{"compound": "m-zirconium dioxide", "system": "nitrogen substituting for oxygen next to silicon substituting for zirconium, ground-state configuration in each charge state", "method": "HSE06", "remark": "the supercell may bias an open shell's anisotropy; not checked against measurements", "change in charged-state formation energy at EF = VBM, q = +2, hydrostatic ΔV/V = +1.5% [meV]": -82, "strain-induced shift in formation energy under -2% in-plane biaxial strain on (001), q = +2, EF = E_VBM [meV]": -316, "ΔEf (q = +2, EF = E_VBM) at -1% strain under uniaxial stress along [100] [meV]": -63}